Simulation summary

Within r2SCAN+rVV10, the reaction O-H* + Ta(NtBu)(NMe2)3 → O-Ta(NtBu)(NMe2)2* + HNMe2 (first ligand exchange) on SiO2(101) (α-cristobalite, 4.9 single silanols/nm²) (1.63 nm² cell) is found to have a newly formed Ta–O bond distance in the final state of 1.95 angstrom.